DFT results

Calculations on the strontium cobalt rhodium germanide SrCoRhGe2 (I-4m2) with DFT-r2SCAN yield a normalized volume derivative of the magnetic moment, (V/M)(dM/dV) of 6.22 and a bulk modulus (K) of 75.4 GPa.

Calculations on Ca3Y2Sb3O14 (C2/m) with DFT-r2SCAN yield a normalized volume derivative of the magnetic moment, (V/M)(dM/dV) of 0.18 and a bulk modulus (K) of 143 GPa.

Calculations on ordered Zr0.5Ti0.5Mn (P4/mmm) with DFT-r2SCAN yield a normalized volume derivative of the magnetic moment, (V/M)(dM/dV) of 1.03 and a bulk modulus (K) of 74.8 GPa.

With DFT-r2SCAN, we obtain for intermetallic FeAl4 (C2/c) a normalized volume derivative of the magnetic moment, (V/M)(dM/dV) of 3.92 and a bulk modulus (K) of 81.9 GPa.

Calculations on intermetallic CrAl3 (I4/mmm) with DFT-r2SCAN yield a normalized volume derivative of the magnetic moment, (V/M)(dM/dV) of 1.41 and a bulk modulus (K) of 101 GPa.

With DFT-r2SCAN, we obtain for Sr2Mn2Si2C (C2/m) a normalized volume derivative of the magnetic moment, (V/M)(dM/dV) of 0.78 and a bulk modulus (K) of 63.7 GPa.

With DFT-r2SCAN, we obtain for the chromium tin selenide Cr3Sn2Se8 (C2/m) a normalized volume derivative of the magnetic moment, (V/M)(dM/dV) of 0.31 and a bulk modulus (K) of 41.0 GPa.

With DFT-r2SCAN, we obtain for the cobalt germanide Co2Ge (P4/nmm) a normalized volume derivative of the magnetic moment, (V/M)(dM/dV) of 2.15 and a bulk modulus (K) of 150 GPa.

With DFT-r2SCAN, we obtain for intermetallic Ti2Co3Zn (P4/mmm) a normalized volume derivative of the magnetic moment, (V/M)(dM/dV) of 2.22 and a bulk modulus (K) of 158 GPa.

Calculations on the europium aluminum silicide EuAl2Si2 (P-3m1) with DFT-r2SCAN yield a normalized volume derivative of the magnetic moment, (V/M)(dM/dV) of 0.02 and a bulk modulus (K) of 64.5 GPa.

Calculations on Sr3LaMn2Ti2O12 (R-3m) with r²SCAN+U yield a normalized volume derivative of the magnetic moment, (V/M)(dM/dV) of 0.41 and a bulk modulus (K) of 183 GPa.

Calculations on the barium yttrium manganese oxide BaYMn2O5 (P4/nmm) with r²SCAN+U yield a normalized volume derivative of the magnetic moment, (V/M)(dM/dV) of 0.08 and a bulk modulus (K) of 122 GPa.